[vdW-DF-cx] BaMoW2Se3 (space group P21/m, monoclinic): computed VBM–CBM gap = 0.00 eV
[PBEsol] GdO2(010) slab (space group C2/m, monoclinic), 7.8 Å film: magnetization M = 2.33 μB per atom
[WC] FeCo4(110) slab (space group I4/m, tetragonal), 13.2 Å film: computed VBM–CBM gap = 0.00 eV
[LDA] SnPtS3Se (space group Cm, monoclinic), 2D sheet, 3 layers (remark: doubtful): EA = 5.26 eV
[PBEsol+SOC] U2Ru2Sn (space group P4/mbm, tetragonal): near-Fermi-level density of states (DOS, window half-width ≈ 0.2 eV) = 2.037 states/eV per atom
[PBEsol+DMFT] Hf2TaFe (space group Fmmm, orthorhombic): max. long-lived d moment (PM state) = 0.632 μB, largest instantaneous d-electron local moment = 1.784 μB, quasiparticle mass renormalisation = 1.544
[PBEsol] Ga2V2O7(110) slab (space group C2/m, monoclinic), 9.7 Å film: surface energy γ = 0.81 J/m^2
[HSE06] YbMn2Ge2(100) slab (space group I4/mmm, tetragonal), 3.9 Å film: magnetization M = 1.59 μB per atom